DFT results

crystal & case & functional & remark & C_Q(¹⁷O) [MHz] & quadrupolar asymmetry parameter η$_Q$ \\
\hline
a-InGaZnO$_4$ (cooling rate 270 K/ps) & O atom (bonded to 1 In, 1 Ga and 1 Zn; 3.74 Å from the defect) at an O vacancy (charge +2; the missing O was bonded to 2 In and 1 Zn; nearest metals Zn at 2.0 Å, In at 2.0 Å, In at 2.6 Å, Ga at 3.1 Å and Ga at 3.2 Å) & DFT (r2SCAN) & such values missed their lab check; a learned potential made the glass & 4.74 & 0.41 \\